compound & space group & functional & remark & formation energy from the elements [eV atom⁻¹] & measured \\
\hline
β-Nb2C & P-31m & r2SCAN meta-GGA & - & -0.61 & Nb2C (phase not stated): formation enthalpy -45.4 kcal/mol (298 K) \\
Al$_2$In$_4$P$_2$Sb$_3$As & Pm, no. 6 & PET-OMAD-S (machine-learned potential) & - & -0.16 & - \\
intermetallic CaLa$_4$Au$_5$ & P4/mmm, no. 123 & PET-OMAD-S (machine-learned potential) & - & -0.83 & - \\
In4BiSb3S8 & R-3m & DFT (PBEsol) & - & -0.38 & - \\
intermetallic Mg$_2$Ag$_2$In & P4/mbm, no. 127 & PET-OMat-S (machine-learned potential) & - & -0.17 & - \\
Hf3In & P63/mmc & r2SCAN meta-GGA & - & -0.16 & - \\
intermetallic AuCu$_2$Zn & Pmm2, no. 25 & r2SCAN+SOC & - & -0.10 & - \\
intermetallic Eu$_2$MgZnAl$_6$ & C222, no. 21 & DFT (PBEsol) & - & -0.28 & - \\
mercury aluminum tin oxide (HgAl$_2$SnO$_6$) & R$\bar{3}$, no. 148 & SevenNet-l3i5 (machine-learned potential) & - & -1.94 & - \\
intermetallic Zr$_3$RuRh$_2$ & P$\bar{3}$m1, no. 164 & DFT (PBEsol) & - & -0.70 & - \\
niobium selenide (Nb$_3$Se$_4$) & P6$_3$/m, no. 176 & MS0 & doubtful: it includes the strain energy of another functional's geometry & -0.90 & - \\
YSiGeTaO$_8$ & I$\bar{4}$m2, no. 119 & MACE-MPA-0 (machine-learned potential) & - & -2.81 & - \\
Ta3Pd & Cmmm & r2SCAN meta-GGA & - & -0.15 & - \\
manganese palladium telluride (MnPdTe$_4$) & C2/m, no. 12 & DFT (PBEsol) & - & -0.26 & - \\
Sn$_3$Pb$_3$SeTe$_5$ & P2/m, no. 10 & DFT-LDA & doubtful: it includes the strain energy of another functional's geometry & -0.33 & - \\
VWTa2S8 & Pmm2 & rVV10 & - & -1.04 & - \\